RhC₆N₆H₃ in P3̄1m, #162, (0001) biaxial strain, ε = +2.4% | HSE06 | calculated smallest direct gap: 7.089 eV | hole mass (harmonic mean over directions): 3.123 m_e | energy relative to the unstrained cell: 0.972 meV/atom | mean in-plane stress, positive in tension: 0.478 GPa
ZrMo₃ in Fm3̄m, #225 | EAM (force field) | bulk modulus: 234 GPa
Sr₂HfSnO₆ in C2/m, #12 | MACE-MPA-0 (machine-learned potential) | lowest optical phonon at the zone centre (negative if imaginary): 74.26 cm⁻¹
Zr₄Fe₂Pt₂SbAs₃ in C2, #5, -4.5% biaxial strain parallel to (100), zero out-of-plane strain | PBEsol | hole mass (harmonic mean over directions): 1.276 m_e | energy relative to the unstrained cell: 94.77 meV/atom | mean in-plane stress, positive in tension: -20.59 GPa
Cu₈AgAu in P2/m, #10, constrained to the Pt₈AgAu lattice | MGGAC | density of states within about 0.2 eV of the Fermi level: 0.295 states/eV per atom
NaAlS2 in R-3m | PBEsol+U (remark: doubtful) | hole mass (harmonic mean over directions): 0.741 m_e
Pb3GeSn2 in P3m1 | MACE-MPA-0 (machine-learned potential) | lowest optical phonon at the zone centre (negative if imaginary): 13.32 cm⁻¹
TaNbFe₄Pt₂ in P4/mmm, #123, ferromagnetic configuration | SCAN+rVV10 (remark: doubtful: it includes the strain energy of another functional's geometry) | formation energy: -0.38 eV/atom
C₆H₂₂Br₄N₂Sn in P1̄, #2 | r²SCAN+D3(BJ) | lowest optical phonon at the zone centre (negative if imaginary): 36.54 cm⁻¹
C₈H₁₂S₄ in P1̄, #2, under an applied pressure of 1 GPa | HSE06+D3 | volume: 10.4 Å³/atom
TiLiAu in I4mm, #107 | LDA (remark: not the ground state) | net magnetic moment: 0.00 μB/atom
C₅H₅ClIN in P2₁/m, #11, under uniaxial strain of -2.25% in the [001] direction | HSE06+D3 (remark: doubtful) | mean electron effective mass: 2.83 m_e